Computed values

PBE+D3(BJ) gives Zn2Sn3O8 [C2/m, no. 12] (3 GPa) (remark: doubtful) a hole conductivity effective mass (directional harmonic mean) of 6.144 m0. DFT-PBEsol gives KCa4AsO3 [P-6m2] (-2% biaxial strain in the (10-10) plane) a hole conductivity effective mass (directional harmonic mean) of 2.151 m0. DFT-PBEsol gives CsCl-type NaCl a hole conductivity effective mass (directional harmonic mean) of 1.280 m0. vdW-DF2 predicts that Sr2TiGeO6 [I4/m, no. 87] (in the unit cell of Sr2TiPbO6) (remark: doubtful) has a hole conductivity effective mass (directional harmonic mean) of 1.270 m0. WC gives K2Sn2O3 [I213] a hole conductivity effective mass (directional harmonic mean) of 0.183 m0. DFT-PBEsol predicts that GaAl2Sb3 [Imm2, no. 44] has a hole conductivity effective mass (directional harmonic mean) of 0.127 m0. DFT-PBEsol predicts that TiSi2O6 [C2] has a hole conductivity effective mass (directional harmonic mean) of 2.726 m0. PW91+U gives a 2D sheet of Cu2WS4 (in-plane uniaxial ε = +4%, ⊥ shortest lattice translation, other dimensions kept constant) a hole conductivity effective mass (directional harmonic mean) of 0.625 m0, a ΔE vs. the undeformed cell of 9.268 meV/atom and a σ_2D (uniaxial, tensile positive) of 1.696 N/m. DFT-PBEsol gives Zn2SSe [P3m1] (-4.5% biaxial strain in the (0001) plane) a hole conductivity effective mass (directional harmonic mean) of 0.353 m0, a ΔE vs. the undeformed cell of 41.03 meV/atom and a direction-averaged in-plane stress σ_ip (positive for tension) of -7.214 GPa. DFT-PBEsol gives InGaAlN3 [Imm2, no. 44] (under biaxial strain of +3.6% in the (001) plane, other dimensions fixed) a hole conductivity effective mass (directional harmonic mean) of 0.311 m0, a ΔE vs. the undeformed cell of 34.34 meV/atom and a direction-averaged in-plane stress σ_ip (positive for tension) of 11.68 GPa. DFT (LDA) gives cubic perovskite CsCdBr3 [Pm-3m, no. 221] (in the unit cell of CsGeBr3) (remark: doubtful) a hole conductivity effective mass (directional harmonic mean) of 0.433 m0. PBEsol+U predicts that SrCaMg4Sb4 [P2/m, no. 10] has a hole conductivity effective mass (directional harmonic mean) of 0.201 m0. PBE+D3 gives In2GaP3 [Imm2, no. 44] (uniaxial [100] strain of +0.75%) a hole conductivity effective mass (directional harmonic mean) of 0.136 m0, a ΔE vs. the undeformed cell of 0.393 meV/atom and a uniaxial stress (+ tensile, − compressive) of 0.697 GPa. mBJ gives Ca3ZnSe4 [Pm-3m, no. 221] a hole conductivity effective mass (directional harmonic mean) of 0.322 m0. PW91 predicts that Li5Cl4Br [I4/mmm, no. 139] (12 GPa) has a hole conductivity effective mass (directional harmonic mean) of 0.794 m0. rVV10 predicts that GeSb2S4 [R3m, no. 160] (remark: doubtful: the gap is so narrow that the bands may be inverted) has a hole conductivity effective mass (directional harmonic mean) of 0.455 m0.